Simulation summary

A nanosheet of Ti2N2FBr was studied in DFT-HSE06 (remark: doubtful), where its IP equals 7.09 eV.